We ran r²SCAN+rVV10 on the reaction Bi (adatom) + Ge (top layer) → Bi (top layer) + Ge (adatom) (incorporation of an adatom) on clean Si(001)-2×1, with its top layer of Ge (computational cell spanning 2.36 nm^2) and found that its Hirshfeld charge of the Bi atom (as an adatom) is 0.18 e and its Hirshfeld charge of the Bi atom (in the top layer) is 0.13 e.